First-principles data

TASK predicts that interstitial H near SiO2 on Si-strained Si0.75Ge0.25(110) (0.1 Å into the Si0.75Ge0.25 from interface 2, bonded to 1 O at charge +1, bonded to 1 Si at charge -1) (remark: one site in one model; shallow levels aren't counted; its depth differs with its charge) has a q(E_F = E_VBM), Si0.75Ge0.25 of 1 e and a q (E_F at Si0.75Ge0.25 CBM) of -1 e.